Computed values

At the HSE06 level, a Pt substitutional on Zr in baddeleyite (zirconium dioxide) (charge -1, spin 1/2, about C1 symmetry, nucleus: O with 2 Zr at 1.99 to 2.07 Å and 1 Pt at 2.28 Å, 2.28 Å from the atom with the most spin) (remark: this charge is never the stable one) shows an oxygen-17 hyperfine interaction tensor eigenvalue closest to zero of -92.7 MHz, a ¹⁷O A-tensor eigenvalue of intermediate magnitude of -93.5 MHz, a ¹⁷O HFC principal value A_ii (greatest in magnitude) of -148 MHz and a core-polarization contribution to the ¹⁷O isotropic hyperfine coupling constant of 14.4 MHz.
According to HSE06, Hf on Al's site next to Mg on Al's site in α-Al2O3 (R-3c) (charge +1, spin 1/2, about C1 symmetry, nucleus: O with 3 Al at 1.86 to 1.95 Å and 1 Mg at 2.10 Å, 2.71 Å from the atom with the most spin) has an oxygen-17 hyperfine interaction tensor eigenvalue closest to zero of 1.10 MHz, a ¹⁷O A-tensor eigenvalue of intermediate magnitude of 1.15 MHz, a ¹⁷O HFC principal value A_ii (greatest in magnitude) of -10.9 MHz and a core-polarization contribution to the ¹⁷O isotropic hyperfine coupling constant of 3.08 MHz.
At the HSE06 level, a complex of a P substitutional on Si and Si on the Hf site in hafnium silicate (I41/amd, tetragonal) (charge 0, spin 1/2, about C1 symmetry, nucleus: O with 2 Si at 1.66 to 1.77 Å and 1 Hf at 2.29 Å, 1.77 Å from the atom with the most spin) shows an oxygen-17 hyperfine interaction tensor eigenvalue closest to zero of -74.0 MHz, a ¹⁷O A-tensor eigenvalue of intermediate magnitude of -74.6 MHz, a ¹⁷O HFC principal value A_ii (greatest in magnitude) of -99.3 MHz and a core-polarization contribution to the ¹⁷O isotropic hyperfine coupling constant of 5.26 MHz.
At the HSE06 level, Ga on Sn's site next to N on O's site in rutile SnO2 (P42/mnm) (charge -1, spin 1/2, about C2v symmetry, nucleus: O with 3 Sn at 2.04 to 2.09 Å, 2.71 Å from the atom with the most spin) shows an oxygen-17 hyperfine interaction tensor eigenvalue closest to zero of 4.36 MHz, a ¹⁷O A-tensor eigenvalue of intermediate magnitude of 7.23 MHz, a ¹⁷O HFC principal value A_ii (greatest in magnitude) of 8.01 MHz and a core-polarization contribution to the ¹⁷O isotropic hyperfine coupling constant of 0.02 MHz.
According to HSE06, a complex of a Hf substitutional on Si and a Cu interstitial in low quartz (silica) (charge 0, spin 1/2, about C1 symmetry, nucleus: O with 1 Si at 1.59 Å and 1 Hf at 1.93 Å, 4.04 Å from the atom with the most spin) (remark: this charge is never the stable one) has an oxygen-17 hyperfine interaction tensor eigenvalue closest to zero of -15.9 MHz, a ¹⁷O A-tensor eigenvalue of intermediate magnitude of -16.1 MHz, a ¹⁷O HFC principal value A_ii (greatest in magnitude) of -18.7 MHz and a core-polarization contribution to the ¹⁷O isotropic hyperfine coupling constant of 0.04 MHz.
At the HSE06 level, an As substitutional on Ga in β-gallium(III) oxide (C2/m, monoclinic) (charge +1, spin 1/2, on the Ga site with 4 O at a mean 1.84 Å, about Cs symmetry, nucleus: O with 1 As at 1.80 Å and 2 Ga at 1.96 Å, 1.8 Å from the atom with the most spin) (remark: this charge is never the stable one) shows an oxygen-17 hyperfine interaction tensor eigenvalue closest to zero of -126 MHz, a ¹⁷O A-tensor eigenvalue of intermediate magnitude of -126 MHz, a ¹⁷O HFC principal value A_ii (greatest in magnitude) of -225 MHz and a core-polarization contribution to the ¹⁷O isotropic hyperfine coupling constant of 25.0 MHz.
According to HSE06, a complex of an Ag substitutional on Zn and a F substitutional on O in zincite (zinc oxide) (charge +1, spin 1/2, about Cs symmetry, nucleus: O with 4 Zn at 1.94 to 2.04 Å, 3.04 Å from the atom with the most spin) has an oxygen-17 hyperfine interaction tensor eigenvalue closest to zero of -7.10 MHz, a ¹⁷O A-tensor eigenvalue of intermediate magnitude of -7.16 MHz, a ¹⁷O HFC principal value A_ii (greatest in magnitude) of -14.1 MHz and a core-polarization contribution to the ¹⁷O isotropic hyperfine coupling constant of 1.65 MHz.
At the HSE06 level, a complex of a Ti substitutional on Mg and a vacancy on the Mg sublattice in rock-salt magnesium oxide (charge -1, spin 1/2, about Cs symmetry, nucleus: O with 1 Ti at 2.00 Å and 4 Mg at 2.00 to 2.11 Å, 2.0 Å from the atom with the most spin) shows an oxygen-17 hyperfine interaction tensor eigenvalue closest to zero of 5.39 MHz, a ¹⁷O A-tensor eigenvalue of intermediate magnitude of -5.53 MHz, a ¹⁷O HFC principal value A_ii (greatest in magnitude) of 6.71 MHz and a core-polarization contribution to the ¹⁷O isotropic hyperfine coupling constant of 1.23 MHz.
At the HSE06 level, a complex of a Ti substitutional on Hf and the O self-interstitial in monoclinic hafnia (P21/c, monoclinic) (charge +1, spin 1/2, about C1 symmetry, nucleus: O with 3 Hf at 2.04 to 2.13 Å and 1 O at 2.33 Å, 2.33 Å from the atom with the most spin) shows an oxygen-17 hyperfine interaction tensor eigenvalue closest to zero of -6.17 MHz, a ¹⁷O A-tensor eigenvalue of intermediate magnitude of -6.56 MHz, a ¹⁷O HFC principal value A_ii (greatest in magnitude) of -50.1 MHz and a core-polarization contribution to the ¹⁷O isotropic hyperfine coupling constant of 12.2 MHz.
According to HSE06, a vanadium substitutional on Ge in rutile germania (charge 0, spin 1/2, about D2h symmetry, nucleus: O with 2 Ge at 1.88 Å and 1 V at 1.92 Å, 1.92 Å from the atom with the most spin, mean of 2 alike) has an oxygen-17 hyperfine interaction tensor eigenvalue closest to zero of 3.30 MHz, a ¹⁷O A-tensor eigenvalue of intermediate magnitude of 4.06 MHz, a ¹⁷O HFC principal value A_ii (greatest in magnitude) of 6.09 MHz and a core-polarization contribution to the ¹⁷O isotropic hyperfine coupling constant of -2.62 MHz.
At the HSE06 level, a complex of a F substitutional on O and a Mg substitutional on Ti in tetragonal STO (I4/mcm, tetragonal) (charge 0, spin 1/2, on the O site with 4 Sr and 2 Ti at a mean 2.49 Å, about C1 symmetry, nucleus: O with 1 Ti at 1.84 Å, 1 Mg at 2.01 Å and 4 Sr at 2.72 to 2.85 Å, 2.78 Å from the atom with the most spin) (remark: this charge is never the stable one; some of the distortion may be the host's own) shows an oxygen-17 hyperfine interaction tensor eigenvalue closest to zero of -0.91 MHz, a ¹⁷O A-tensor eigenvalue of intermediate magnitude of -1.10 MHz, a ¹⁷O HFC principal value A_ii (greatest in magnitude) of -26.3 MHz and a core-polarization contribution to the ¹⁷O isotropic hyperfine coupling constant of 7.15 MHz.
According to HSE06, a complex of a F substitutional on O and a vacancy on the Y sublattice in C-type yttria (charge -1, spin 1/2, on the Y site with 6 O at a mean 2.28 Å, about C1 symmetry, nucleus: O with 4 Y at 2.27 to 2.37 Å, 2.76 Å from the atom with the most spin) (remark: this charge is never the stable one) has an oxygen-17 hyperfine interaction tensor eigenvalue closest to zero of 1.32 MHz, a ¹⁷O A-tensor eigenvalue of intermediate magnitude of 1.37 MHz, a ¹⁷O HFC principal value A_ii (greatest in magnitude) of -20.5 MHz and a core-polarization contribution to the ¹⁷O isotropic hyperfine coupling constant of 6.05 MHz.
According to HSE06, a complex of a Ga substitutional on Hf and a W substitutional on Hf in ordered Hf0.5Zr0.5O2 (Pc, monoclinic) (polar orthorhombic phase, Hf and Zr in alternate (001) planes, charge 0, spin 1/2, about C1 symmetry, nucleus: O with 1 W at 2.04 Å, 2 Zr at 2.15 to 2.33 Å and 1 Hf at 2.31 Å, 2.04 Å from the atom with the most spin) has an oxygen-17 hyperfine interaction tensor eigenvalue closest to zero of 4.85 MHz, a ¹⁷O A-tensor eigenvalue of intermediate magnitude of 6.13 MHz, a ¹⁷O HFC principal value A_ii (greatest in magnitude) of -9.83 MHz and a core-polarization contribution to the ¹⁷O isotropic hyperfine coupling constant of 2.28 MHz.
At the HSE06 level, a complex of a Mg substitutional on Ti and a H interstitial in rutile titanium dioxide (P42/mnm, tetragonal) (charge 0, spin 1/2, about C1 symmetry, nucleus: O with 3 Ti at 1.93 to 1.98 Å, 2.69 Å from the atom with the most spin) (remark: this charge is never the stable one) shows an oxygen-17 hyperfine interaction tensor eigenvalue closest to zero of -0.02 MHz, a ¹⁷O A-tensor eigenvalue of intermediate magnitude of -0.14 MHz, a ¹⁷O HFC principal value A_ii (greatest in magnitude) of -11.7 MHz and a core-polarization contribution to the ¹⁷O isotropic hyperfine coupling constant of 3.08 MHz.
At the HSE06 level, a complex of an O substitutional and an O substitutional in diamond (carbon) (charge +1, spin 1/2, about Cs symmetry, nucleus: O with 3 C at 1.50 to 1.53 Å, part of the defect, 2.99 Å from the atom with the most spin) shows an oxygen-17 hyperfine interaction tensor eigenvalue closest to zero of -12.5 MHz, a ¹⁷O A-tensor eigenvalue of intermediate magnitude of -12.5 MHz, a ¹⁷O HFC principal value A_ii (greatest in magnitude) of -13.8 MHz and a core-polarization contribution to the ¹⁷O isotropic hyperfine coupling constant of -0.31 MHz.
According to HSE06, a complex of an O substitutional on N and an Y substitutional on Al in wurtzite aluminum nitride (charge 0, spin 1/2, about C1 symmetry, nucleus: O with 3 Al at 1.83 to 2.01 Å and 1 Y at 2.22 Å, part of the defect, 2.01 Å from the atom with the most spin) (remark: this charge is never the stable one) has an oxygen-17 hyperfine interaction tensor eigenvalue closest to zero of -82.2 MHz, a ¹⁷O A-tensor eigenvalue of intermediate magnitude of -83.4 MHz, a ¹⁷O HFC principal value A_ii (greatest in magnitude) of -107 MHz and a core-polarization contribution to the ¹⁷O isotropic hyperfine coupling constant of 4.68 MHz.